DFT results

At the r²SCAN with semicore states level, an O atom (bonded to 1 Ga and 2 Zn at 1.80 to 1.94 Å) in InGaZnO<sub>4</sub> (amorphous, low density, 5.53 g/cm³) (defect-free, quenched sample 6) (remark: such values missed their lab check; a learned potential made the glass) shows an oxygen-17 quadrupolar coupling C_Q of 5.38 MHz.